DFT results

MnNi₂Pd (P4/mmm) was studied in r2SCAN meta-GGA, where its volume dependence of the magnetic moment, ∂ln m/∂ln V equals 0.38 and its K equals 178 GPa.

Within r2SCAN meta-GGA, Ca₂Ni₃ZnP₄ (P4̄m2) is found to have a ΔE_f of -0.8 eV/atom.

LaMg₂Rh (Cmcm) was studied in r2SCAN meta-GGA, where its theoretical energy gap equals 0.0 eV.

Rb₂KYBr₆ (P2₁/c) was studied in r2SCAN+rVV10, where its E(VB) − E(VB−1) equals 0.00 eV.

Within r2SCAN shifted to the HSE06 gap, K₅In₃F₁₄ (P4/mnc) is found to have a direct absorption edge (α = 1 μm⁻¹) of 7.43 eV, a theoretical absorption onset relative to the band gap of 0.39 eV, a direct absorption edge (α = 10 μm⁻¹) of 7.99 eV, an absorption coefficient at 589 nm from direct transitions of 0.00 per μm and a theoretical maximum power conversion efficiency of a 0.5 μm thick solar cell from direct absorption of 0.0 %.

BiCuNiS3 (P212121) was studied in r2SCAN meta-GGA, where its average Bader volume of Bi equals 23.7 Å3, its average Bader volume of Cu equals 13.0 Å3, its average Bader volume of Ni equals 12.3 Å3 and its average Bader volume of S equals 21.8 Å3.

Cu₉Au₂Zn (P4/mmm) was studied in r2SCAN meta-GGA, where its average volume per atom equals 13 Å^3/atom.

Within r2SCAN+U, InTiF₆ (P1̄) is found to have a local magnetic moment on Ti of 0.72 μB.

Within r2SCAN meta-GGA, Ti₂NiRuSb₂ (I4̄2d) is found to have a ratio of bulk modulus to shear modulus of 2.15, a longitudinal wave velocity of 5.62 km s⁻¹, a transverse elastic wave velocity v_t of 3.01 km s⁻¹, a Debye sound velocity v_D of 3.36 km s⁻¹, a θ_Debye of 381 K and an amorphous limit of the lattice thermal conductivity of 0.94 W/m-K.

Within r2SCAN+rVV10, La₂AuSe (Cmcm) is found to have a ΔE_f of -1.5 eV/atom.

Within r2SCAN meta-GGA, CePt2Sn (P63/mmc) is found to have an electron occupation of the 5s subshell per tin atom of 1.4, a centre of gravity of the occupied Sn 5s states with respect to the Fermi energy of -8.07 eV, an electron occupation of the 5p subshell per tin atom of 2.7 and a centre of gravity of the occupied Sn 5p states with respect to the Fermi energy of -3.48 eV.

HfZrZn2 (P4/mmm) was studied in r2SCAN meta-GGA, where its stiffness coefficient c11 equals 212 GPa, its stiffness coefficient c12 equals 46.8 GPa, its stiffness coefficient c13 equals 101 GPa, its stiffness coefficient c33 equals 157 GPa, its stiffness coefficient c44 equals 82.8 GPa and its stiffness coefficient c66 equals 27.8 GPa.